Simulation summary

Compound  Case  Method  Remark  Computed mean energy of the S s in-gap level relative to the valence band maximum [eV]  Computed lower edge of the S s gap level relative to the VBM [eV]  Computed top of the S s level in the gap above the valence band edge [eV]  Occupancy of the S s gap level [%]  Sulfur share of the sulfur s level in the band gap [%]
heavily S-doped 4H-SiC (P6_3mc) with 2.78% substitution on the Si sublattice (1.3×10²¹ cm⁻³)  neutral dopants in a periodic supercell, hexagonal site with 4 C neighbours, lattice fixed at the undoped host's r2SCAN values, site symmetry m, without spin-orbit coupling  LAK on r2SCAN geometries  not checked against measurements; another form is close in energy, and other methods may prefer it  2.95  2.53  3.21  0.0  30